Computed values

compound & space group & functional & remark & Ag₂Cr₃S₆Te–Ag₂Cr₃Se₆Te mixing energy (P6̄2m endmembers as reference) [meV per atom] \\
\hline
Ag₂Cr₃Se₄S₂Te & P3, trigonal & PBEsol & doubtful: the cell and its end members may not have kept one structure & -1.760 \\